compound & system & functional & remark & E$_{⊥}$ in the film (normal to the film plane, negative if opposing P) [MV/cm] \\
\hline
Mo/o-Hf$_{0.5}$Zr$_{0.5}$O$_{2}$/Mo stack in short circuit ((001)-oriented Pca2_1 film, (110)-oriented metal) & 10 cation monolayers, no alloy disorder, single-domain state, abrupt contacts to bcc Mo strained onto the film, P defined relative to centrosymmetric cubic fluorite & PBEsol on r²SCAN+rVV10 geometries & not checked against measurements & -0.5 \\